First-principles data

Crystal & System & Functional & Remark & ¹⁷O C_Q [MHz] \\
\hline
amorphous phase of InGaZnO4 (270 K/ps quench) & O atom (bonded to 1 In and 2 Ga; 2.82 Å from the defect) at an O vacancy holding one H (charge +1; as H on metal; the missing O was bonded to 2 In, 1 Ga and 1 Zn; nearest metals Ga at 1.8 Å, Zn at 2.2 Å, In at 2.6 Å, In at 2.8 Å and Ga at 3.3 Å) & HSE06 on r²SCAN geometries & such values missed their lab check; a learned potential made the glass; the sign means little, as η is near 1 & -5.24 \\